Computed values

Formula & Space group & Theory & E$_{f}$ [eV/atom] \\
\hline
tetragonal Sr$_{2}$Ge$_{2}$Si & #98 & DFT-r2SCAN & -0.55 \\
monoclinic BaAlSn$_{3}$ & #12 & DFT-r2SCAN & -0.40 \\